DFT results

Calculations on tetragonal Al<sub>2</sub>Ir<sub>3</sub>Ta [P4/mmm, #123] (external pressure of 5 GPa) with mBEEF yield a density of states within about 0.2 eV of the Fermi energy of 0.248 states/eV per atom.